First-principles data

SevenNet-l3i5 (machine-learned potential) gives MgGa2SnN4 (#25) a formation energy per atom of -0.38 eV/atom. HSE06 hybrid DFT gives SrMn2Te3 (#164) (remark: not the ground state) a magnetic moment of 1.67 μB per atom.